DFT results

When a complex of Si incorporated on the Zr sublattice and Y incorporated on the Zr sublattice (Si<sub>Zr</sub>–Y<sub>Zr</sub>) in monoclinic ZrO<sub>2</sub> (P2<sub>1</sub>/c, #14) (charge 0, spin 1/2, about C1 symmetry, nucleus: O with 3 Zr at 2.10 to 2.22 Å and 1 O at 2.18 Å, 2.18 Å from the atom with the most spin) is calculated with PBEsol on HSE06 geometries (remark: a lower, rearranged state exists), the isotropic ¹⁷O hyperfine constant A<sub>iso</sub> is -40.6 MHz, the axial component of the ¹⁷O hyperfine tensor, (A∥ − A<sub>iso</sub>)/2 is -53.6 MHz, the ¹⁷O NQCC is -5.74 MHz and the ∫(ρ↑ − ρ↓) dV over the atom's Voronoi cell is 0.350 electrons.

When a complex of Hf incorporated on the Al sublattice and Hf incorporated on the Al sublattice (Hf<sub>Al</sub>–Hf<sub>Al</sub>) in sapphire (Al<sub>2</sub>O<sub>3</sub>) (charge +1, spin 1/2, about D3 symmetry, nucleus: O with 4 Al at 1.81 to 1.98 Å, 4.49 Å from the atom with the most spin, mean of 6 alike) is calculated with PBEsol on HSE06 geometries, the isotropic ¹⁷O hyperfine constant A<sub>iso</sub> is -1.42 MHz, the axial component of the ¹⁷O hyperfine tensor, (A∥ − A<sub>iso</sub>)/2 is -0.27 MHz, the ¹⁷O NQCC is 2.40 MHz and the ∫(ρ↑ − ρ↓) dV over the atom's Voronoi cell is 0.002 electrons.

We ran PBEsol on HSE06 geometries on Hg incorporated on the Hf sublattice (Hg<sub>Hf</sub>) in monoclinic HfO<sub>2</sub> (charge -3, spin 1/2, about C1 symmetry, nucleus: O with 2 Hf at 1.93 to 2.01 Å and 1 Hg at 2.28 Å, 2.28 Å from the atom with the most spin) (remark: this charge is never the stable one) and found that its isotropic ¹⁷O hyperfine constant A<sub>iso</sub> is -72.4 MHz, its axial component of the ¹⁷O hyperfine tensor, (A∥ − A<sub>iso</sub>)/2 is -6.84 MHz, its ¹⁷O NQCC is -0.53 MHz and its ∫(ρ↑ − ρ↓) dV over the atom's Voronoi cell is 0.059 electrons.

We ran DFT-HSE06 on a complex of N incorporated on the O sublattice and H in an interstitial position (N<sub>O</sub>–H<sub>i</sub>) in MgO (Fm-3m, #225) (charge +1, spin 1/2, about Cs symmetry, nucleus: O with 6 Mg at 2.05 to 2.12 Å, 3.0 Å from the atom with the most spin, mean of 2 alike) and found that its isotropic ¹⁷O hyperfine constant A<sub>iso</sub> is -0.41 MHz, its axial component of the ¹⁷O hyperfine tensor, (A∥ − A<sub>iso</sub>)/2 is -2.14 MHz, its ¹⁷O NQCC is -0.23 MHz, its η<sub>Q</sub> is 0.70, its ∫(ρ↑ − ρ↓) dV over the atom's Voronoi cell is 0.010 electrons and its integrated p spin density inside the atomic PAW sphere is 0.009 electrons.